Calculated properties

Compound; Symmetry; Method; Remark; Result
Cd4S3O; P-43m, #215; DFT (r2SCAN); -; "directional harmonic mean hole mass ⟨1/m_h*⟩⁻¹ 0.299 m₀; highest zone-center phonon frequency of the computed cell 374.0 cm^-1; ΔE_mix vs. F-43m CdS and F-43m CdO 41.04 meV atom⁻¹"
BaN6; Fddd, #70; DFT (r2SCAN); doubtful; directional harmonic mean hole mass ⟨1/m_h*⟩⁻¹ 4.302 m₀